Simulation summary

When an O atom (bonded to 2 In and 2 Zn; 2.70 Å from the defect) at an O vacancy holding one H (charge +1; as H on metal; the missing O was bonded to 1 In, 1 Ga and 1 Zn; nearest metals Zn at 1.8 Å, In at 2.0 Å, Ga at 2.8 Å, Zn at 3.0 Å and Zn at 3.3 Å) in reduced-density amorphous InGaZnO4 (ρ = 5.24 g cm⁻³) is calculated with DFT (r2SCAN) (remark: such values missed their lab check; a learned potential made the glass; the structure isn't a minimum in HSE06), the ¹⁷O quadrupolar coupling constant C_Q is -1.71 MHz and the electric-field-gradient (EFG) asymmetry η is 0.53.